formula, space group, theory, "E_mix (ref. YPd and SrPd, both Cmcm) [meV/atom]"
SrYPd2, Pm, PET-MAD-S 1.6 (machine-learned potential), 54.19